vdW-DF-C09 predicts that Ta3V3Se4 (Amm2, orthorhombic) (remark: doubtful: it includes the strain energy of another functional's geometry) has an energy of mixing from Ta3Se2 and V3Se2 in the I4/mmm structure of 23.01 meV/atom.